First-principles data

Q: What does LDA give for a 6-layer stack of MoS2 in AbA BcB AbA CaC BcB CaC stacking (sites lettered from the bottom, anions in capitals) (remark: not checked against measurements)?
A: The mean electrostatic potential at layer 2's atoms minus layer 1's (from the bottom) is -66.3 mV, the mean electrostatic potential at layer 3's atoms minus layer 2's (from the bottom) is 80.6 mV, the mean electrostatic potential at layer 4's atoms minus layer 3's (from the bottom) is 83.0 mV, the mean electrostatic potential at layer 5's atoms minus layer 4's (from the bottom) is 81.5 mV and the mean electrostatic potential at layer 6's atoms minus layer 5's (from the bottom) is -95.1 mV.